{"formula": "the gas-phase abstraction V(N(CH3)2)4 + OH → V(CH3NCH2)(N(CH3)2)3 + H2O", "xc": "ωB97X-D3(BJ)", "distance between the C and H atoms of the reacting bond in the first reactant [angstrom]": 1.10, "C-H Mayer BO (reacting bond, reactant 1)": 0.94, "V Hirshfeld charge (first reactant) [e]": 0.43, "Hirshfeld partial charge on C at the reaction center of the first reactant [e]": -0.07}
{"formula": "product complex of the gas-phase abstraction Pt(CH3)3Cp + O → Pt(CH2)(CH3)2Cp + OH", "case": "triplet", "xc": "ωB97X-D3(BJ)", "distance between the C and H atoms whose bond is broken in the reaction [angstrom]": 2.05, "Mayer bond order for the carbon–hydrogen bond that undergoes cleavage in the reaction": 0.14, "oxygen–hydrogen distance for the bond that the reaction forms [angstrom]": 0.99, "MBO of the O–H bond that forms in the reaction": 0.90}
{"formula": "transition state of the gas-phase abstraction Ru(cod)(CO)3 + OH → Ru(cyclo[CH2CH2CHCHCH2CHCHCH])(CO)3 + H2O", "case": "doublet path; cod: 1,5-cyclooctadiene", "xc": "ωB97X-D3(BJ)", "bond-breaking C···H distance [angstrom]": 1.28, "Mayer bond order of the scissile carbon–hydrogen bond": 0.59, "bond-forming O···H distance [angstrom]": 1.34, "Mayer bond order of the forming O-H bond": 0.37}
{"formula": "reactant complex of the gas-phase abstraction Rh(EtCp)(CO)2 + CH3 → Rh(cyclo[C(CHCH3)CHCHCHCH])(CO)2 + CH4", "case": "doublet", "xc": "ωB97X-D3(BJ)", "distance between the C and H atoms whose bond is broken in the reaction [angstrom]": 1.10, "Mayer bond order for the carbon–hydrogen bond that undergoes cleavage in the reaction": 0.93, "carbon–hydrogen distance for the bond that the reaction forms [angstrom]": 2.89, "MBO of the C–H bond that forms in the reaction": 0.00}